At the DFT-r2SCAN level, Sr2MgSi2O7 [P2_1/c, No. 14] shows a shortest Si–O bond length of 1.61 angstrom, a shortest Mg–O bond length of 1.94 angstrom and a shortest Sr–O bond length of 2.45 angstrom.